Simulation summary

When the (110) surface of BaPtZn3 (Cmc21) (8.1 Å film) is calculated with HSE (remark: doubtful: it includes the strain energy of another functional's geometry), the surface formation energy is 0.6 J/m^2.
When Ga incorporated on the Ta sublattice (Ga_Ta) in TaSi4C5 (P3m1) (1-in-4 replacement) is calculated with optB88-vdW, the DOS near EF (about ±0.4 eV) is 0.097 states/eV per atom.
When Au substituting for Ru (site 2 of 2) in 6H-BaRuO3 (P63/mmc) (1 in 6) is calculated with GGA-PBEsol, the ΔE_sub is 3.1 eV.
When the (100) face of barium copper antimonide (BaCu2Sb2) (P4/nmm) (slab thickness = 6.9 Å) is calculated with PET-MAD-S 1.6 (machine-learned potential), the surface formation energy is 0.6 J/m^2.
When a (001) surface slab of CeSbTe (around 9 Å in thickness) is calculated with GGA-PBEsol, the WF is 4.5 eV.
When a neutral Sn vacancy (next to 3 Rh) in Mg4IrRhSn2 (P-6m2) (32-atom cell) is calculated with GGA-PBEsol, the DOS near EF (about ±0.4 eV) is 0.443 states/eV per atom.
When magnesium mercury zinc telluride (MgHgZn2Te4) (I-4) is calculated with LDA, the CBM effective mass is 0.07 m0.
When the (10-10) face of NbAu2 intermetallic (P6/mmm) (slab thickness = 4.0 Å) is calculated with HSEsol+SOC, the DOS near EF (about ±0.2 eV) is 1.068 states/eV per atom.
When the (010) surface of Cr4N (Fdd2) (9.2 Å film) is calculated with HSE, the DOS near EF (about ±0.2 eV) is 0.420 states/eV per atom.
When Ru2NiAl2 intermetallic (I4mm) is calculated with PET-OMat-S (machine-learned potential), the Voigt–Reuss–Hill shear modulus is 84.99 GPa, the isotropic Young's modulus in the Voigt–Reuss–Hill (VRH) scheme is 222.2 GPa, the elastic stiffness constant C11 is 254.4 GPa, the elastic stiffness constant C12 is 155.1 GPa, the elastic stiffness constant C13 is 162.6 GPa and the elastic stiffness constant C33 is 261.9 GPa.
When a neutral Ga vacancy in YGa3 (Pm-3m) (32-atom cell) is calculated with LDA (remark: doubtful), the DOS near EF (about ±0.4 eV) is 0.403 states/eV per atom.
When the (11-20) face of Ba3Sr intermetallic (P-6m2) (slab thickness = 8.6 Å) is calculated with LDA (VWN) (remark: doubtful: it includes the strain energy of another functional's geometry), the surface formation energy is 0.4 J/m^2.
We ran GGA-PBEsol on the (10-10) face of zirconium nickel silicide (ZrNi2Si) (P63/mmc) (slab thickness = 6.8 Å) and found that its calculated band gap is 0.0 eV.
We ran GGA-PBEsol on S incorporated on the Te sublattice (S_Te) in platinum gold telluride (Pt2AuTe3) (P-3m1) (1-in-18 replacement) and found that its DOS near EF (about ±0.4 eV) is 0.395 states/eV per atom.
When a neutral Rh vacancy (V_Rh) in Nb2Ir9Rh intermetallic (P4/mmm) (calculated in a cell of 48 atoms) is calculated with HSE, the DOS near EF (about ±0.4 eV) is 0.544 states/eV per atom.
When Fe incorporated on the Nb sublattice (Fe_Nb) in WC-type NbN (1-in-18 replacement) is calculated with GGA-PBEsol, the DOS near EF (about ±0.4 eV) is 0.181 states/eV per atom, the electron spin polarization in an energy window around EF is 7.04 %, the net spin magnetisation per cell is 2.704 Bohr magnetons and the largest local spin magnetic moment μ_spin is 2.545 Bohr magnetons.
We ran GGA-PBEsol on a neutral Pd vacancy (V_Pd) (site 2 of 4) in Mg2TiPd9 intermetallic (P4/mmm) (calculated in a cell of 48 atoms) and found that its DOS near EF (about ±0.4 eV) is 0.810 states/eV per atom.
We ran HISS on Pb incorporated on the Al sublattice (Pb_Al) in Ca2Cu4Zn3Al intermetallic (P-4m2) (1-in-4 replacement) and found that its DOS near EF (about ±0.4 eV) is 0.350 states/eV per atom.
We ran N12-SX on a two-dimensional structure of ZrBrCl (R3m) (2-layer slab) and found that its calculated band gap is 1.1 eV.
We ran GGA-PBEsol on SrIr2In2 intermetallic (P4/nmm) and found that its formation energy from the elements is -0.2 eV atom⁻¹.
We ran r²SCAN on neutral Sc on the K site (Sc_K) (site 1 of 2) in potassium scandium chloride (K3ScCl6) (R-3) (calculated in a cell of 30 atoms) and found that its net spin magnetisation per cell is 2 Bohr magnetons and its largest local spin magnetic moment μ_spin is 0.595 Bohr magnetons.
We ran HSE on the (11-20) surface of Co2AgCu (R-3m) (7.7 Å film) and found that its net spin moment is 1.0 Bohr magnetons per atom.
When a neutral Sb vacancy in RhZnSb (F-43m) (24-atom cell, from the pure elements) is calculated with HSE (remark: doubtful: it includes the strain energy of another functional's geometry), the energy of formation is 2.8 eV.
When Pb substituting for In in Zr6PdIn (Pm-3) (1 in 4) is calculated with PET-MAD-S 1.6 (machine-learned potential), the ΔE_sub is 0.2 eV.
We ran r²SCAN on neutral O at an interstitial site (O_i) in AlB2-type UB2 (36-atom simulation cell, U-rich chemical potentials) and found that its energy of formation is -0.5 eV.
When CoCeGeH (P4/nmm) is calculated with HSE, the calculated band gap is 0.0 eV.
We ran GGA-PBEsol on MoMnCo2 intermetallic (P4/mmm) and found that its a-axis length is 3.554 Å and its lattice parameter c is 3.591 Å.
When P incorporated on the Te sublattice (P_Te) (site 2 of 2) in Ga2InTeSe2 (P3m1) (1-in-8 replacement) is calculated with HSE06+D3(BJ), the calculated width of the largest electronic gap close to EF is 0.528 eV, the calculated E_LUMO − E_HOMO is 0.000 eV and the largest local spin magnetic moment μ_spin is 0.178 Bohr magnetons.
Measurements on CaTl3 (Pm-3m) find a band gap of 0 eV (a metal, no gap). When CaTl3 intermetallic (Pm-3m) is calculated with r2SCAN+SOC, the calculated band gap is 0.0 eV.
When a neutral H interstitial in Rb2KNbO4 (I-42m) (32-atom cell, from the pure elements) is calculated with GGA-PBEsol, the energy of formation is 1.2 eV.
When Te incorporated on the S sublattice (Te_S) in GeS2 (P42/nmc) (1-in-16 replacement) is calculated with HSE06+D3(BJ), the ΔE_sub is 1.1 eV.
We ran HISS on rubidium rhodium cobalt sulfide (Rb2RhCo2S4) (Fmmm) and found that its net spin moment is 0.3 Bohr magnetons per atom.